According to r2SCAN+rVV10, SbI (space group C2/m) has a shear modulus of 8 GPa and a Young's modulus of 20 GPa.

According to r2SCAN+U, Cu7YCa7TlF32 (space group P2) has a density of 4.12 g/cm³ and an energy above competing phases of 46 meV/atom.